DFT results

crystal & symmetry & case & functional & remark & ionization potential [eV] \\
\hline
Pt$_3$TeS$_2$Se$_3$ & - & sheet & HSE06 & - & 6.14 \\
rhombohedral Al$_4$C$_3$ & - & (11$\bar{2}$0)-oriented surface, 5.0 Å thick & GGA-PBE & - & 4.52 \\
CuPt-ordered InAlP2 & R3m & (11-20) surface, 6.1 Å film & HSE06@PBE & - & 5.88 \\
BaCdPF & P4/nmm, tetragonal & (100)-oriented surface, 10.9 Å thick & GGA-PBE & - & 3.71 \\
SrCaSbI & P4/mmm, tetragonal & (110)-oriented surface, 6.6 Å thick & r2SCAN+D3(BJ) & - & 4.04 \\
Ga4Se3S & Cm & sheet, 2 layers & r2SCAN+D3(BJ) & doubtful & 5.73 \\
GeSSe & - & sheet & HSE06 & doubtful & 6.55 \\
CrI$_2$Cl & - & sheet & HSE06 & - & 7.06 \\